We ran r2SCAN+rVV10 on Y5Te2 (C2/c) and found that its density of states at the Fermi level is 0.72 per eV per atom.

We ran r²SCAN on a neutral missing Zn atom in CuZn2AlS4 (I-42m) (Zn-rich) (remark: ends as Cu on Zn's site beside a vacancy of Cu) and found that its energy of formation is 2.46 eV.

We ran r²SCAN on Li6Pt2Cu (R-3m) and found that its visible light transmittance of a 10 nm film is 36 %.

We ran HSE on AgRuTaO6 (P312) and found that its calculated band gap Eg is 0.28 eV.

We ran r2SCAN+rVV10 on BaAg2SiSe4 (I222) and found that its root-mean-square displacement of silicon atoms along a at 298 K is 0.096 Å, its b-axis RMS displacement of Si at 298 K is 0.102 Å, its root-mean-square displacement of silicon along the c axis at 298 K is 0.106 Å, its root-mean-square displacement of selenium atoms along a at 298 K is 0.108 Å, its b-axis RMS displacement of Se at 298 K is 0.113 Å and its root-mean-square displacement of selenium along the c axis at 298 K is 0.124 Å.

We ran r²SCAN on Np3S5 (Pnma) and found that its average net Bader charge per Np atom is 1.95 e and its average net Bader charge per S atom is -1.17 e.

We ran r2SCAN + spin-orbit coupling on Ti2In5 (P4/mbm) and found that its orbital contribution to the Ti magnetic moment with spins oriented along the c axis is -0.019 Bohr magnetons and its Ti orbital magnetic moment (spin quantization axis along a) is -0.027 Bohr magnetons.

We ran r2SCAN + spin-orbit coupling on MnZn15 (P-6m2) and found that its anisotropy constant K is -0.0097 MJ/m³ and its magnetocrystalline anisotropy energy is -0.014 meV per magnetic atom.

When Ru in contact with CdZnTe2(001) is calculated with r2SCAN with HSE06 band edges (remark: this method failed a lab check: a barrier's change between two contacts on one III–V crystal; this method failed a lab check: a barrier's change between two nitrides or other such compounds on Si or Ge), the Ec − EF at the interface is 0.96 eV and the EF − Ev at the interface is 0.51 eV.

When Cd2ZnSe3 (Imm2) is calculated with r2SCAN+rVV10 and r2SCAN, the h⁺ polaron eff. mass is 0.58 m0.

We ran r2SCANh on ErAu (Pm-3m) and found that its ΔHf is -0.95 eV atom⁻¹.

We ran r²SCAN on amorphous CoZrB (atomic ratio Co:Zr:B = 68:17:15) (remark: a learned potential made the glass; the density missed its lab check) and found that its mean coordination by solid-angle shells is 11.993 and its mean bond length by solid-angle shells is 2.55 Å.

We ran r2SCAN with HSE06 band edges on Sb incorporated on the Ge sublattice in clinopyroxene CaMgGe2O6 (in the growth that favours it most) and found that its charge-state +1 formation energy (EF at the VB maximum) is -1.29 eV, its charge-state 0 formation energy (EF at the VB maximum) is 2.23 eV and its charge-state -1 formation energy (EF at the VB maximum) is 6.09 eV.

When LiYMo3O8 (P3m1) is calculated with r2SCAN+U, the root-mean-square displacement of lithium along the c axis at 298 K is 0.079 Å, the root-mean-square displacement of lithium perpendicular to the c axis at 298 K is 0.113 Å, the root-mean-square displacement of yttrium along the c axis at 298 K is 0.072 Å, the root-mean-square displacement of yttrium perpendicular to the c axis at 298 K is 0.077 Å, the root-mean-square displacement of molybdenum along the c axis at 298 K is 0.070 Å and the root-mean-square displacement of molybdenum perpendicular to the c axis at 298 K is 0.071 Å.

We ran r2SCAN + spin-orbit coupling on CrFe4Ga (Imma) and found that its anisotropy constant K is 0.31 MJ/m³, its magnetocrystalline anisotropy energy is 0.029 meV per magnetic atom, its anisotropy field Ba is 0.66 T, its hardness parameter κ is 0.53 and its BH_max limit is 278 kJ/m³.

When Li4NiRuO6 (C2) is calculated with r²SCAN, the Curie-Weiss temperature θCW is -16 K.

When CuZnGaSe3 (Cm) is calculated with GW (G₀W₀@r2SCAN), the calculated band gap Eg is 1.27 eV.

We ran r2SCAN + spin-orbit coupling on Co3RuAl4 (P4/mmm) and found that its anisotropy constant K is 0.17 MJ/m³.

When interstitial O in Ca2Ge3O8 (C2/m) is calculated with r2SCAN with HSE06 band edges, the (+/2+) double donor level above the valence band is 0.77 eV.

We ran r²SCAN on Ca3Er2UN6 (C2/m) (remark: 4f levels left out) and found that its formation energy with SOC is -1.733 eV atom⁻¹.

We ran r²SCAN on LaO2 (P-1) (at 300 K) and found that its heat-capacity-weighted anharmonic linewidth (% of frequency) is 3.6.

We ran r²SCAN on Mg8IrAg2 (Immm) and found that its EFG tensor eigenvalue Vzz for Ir is 9.12 ×10²¹ V/m², its asymmetry parameter of the electric field gradient at Ir is 0.90, its Ir quadrupolar coupling magnitude is 180 MHz, its Ir NQR frequency ν_NQR (highest line) is 101 MHz and its EFG tensor eigenvalue Vzz for Ag is 1.69 ×10²¹ V/m².

We ran r²SCAN on SrMg4Ir2 (P42/mnm) and found that its EFG tensor eigenvalue Vzz for Ir is 7.73 ×10²¹ V/m², its asymmetry parameter of the electric field gradient at Ir is 0.99, its Ir quadrupolar coupling magnitude is 153 MHz and its Ir NQR frequency ν_NQR (highest line) is 87.8 MHz.

When Pd incorporated on the Ti site in amorphous TiO2 (mean over sites) is calculated with HSE (remark: this method failed its lab check; a learned potential made the glass), the (2-/-) double acceptor level above the valence band is 2.05 eV, the (2-/-) double acceptor level below the conduction band is 2.19 eV, the (3-/2-) triple acceptor level above the valence band is 3.33 eV, the (3-/2-) triple acceptor level below the conduction band is 0.91 eV, the (4-/3-) transition level above the valence band is 3.86 eV and the (4-/3-) transition level below the conduction band is 0.38 eV.

When electron carriers in Bi2Ge3Te6 (R-3m) is calculated with HSE06 + spin-orbit coupling, the maximum S²σ/τ at room temperature for abs(S) ≥ 100 μV/K is 3.0 ×10¹⁰ W/(m K² s).

We ran r2SCAN with HSE06 band edges on Al on Ge's site in Pb3GeO5 (P21) (in the growth that favours it most) (remark: further charges may be stable) and found that its charge-state 0 formation energy (EF at the VB maximum) is 1.41 eV and its charge-state -1 formation energy (EF at the VB maximum) is 2.05 eV.

When Ba2Au5In3 (P-4m2) is calculated with r²SCAN, the asymmetry parameter of the electric field gradient at Ba is 0.08.

When interstitial Bi in α-NaFeO2-type potassium bismuth sulfide is calculated with r2SCAN+rVV10 with HSE06 band edges (remark: further charges may be stable), the (+/3+) transition level above the valence band is 1.06 eV and the (+/3+) transition level below the conduction band is 1.08 eV.

We ran r2SCAN + spin-orbit coupling on FeCo2 (P-3m1) and found that its anisotropy constant K is -0.12 MJ/m³ and its magnetocrystalline anisotropy energy is -0.0081 meV per magnetic atom.

When Cu4CrSe4 (I-42m) is calculated with r2SCAN + spin-orbit coupling, the orbital contribution to the Cr magnetic moment with spins oriented along the c axis is -0.023 Bohr magnetons and the Cr orbital magnetic moment (spin quantization axis along a) is -0.023 Bohr magnetons.

When a neutral missing Se atom in bismuth selenite (P21/c) (site 4e at 0.07 0.72 0.12, Se-rich) is calculated with r²SCAN, the energy of formation is 3.90 eV.

We ran HSE06 + spin-orbit coupling on BaLa2TiN4 (Cmcm) and found that its electrical conductivity per relaxation time σ/τ of the undoped material at 900 K is 8.5e-05 ×10¹⁸ per Ω m s.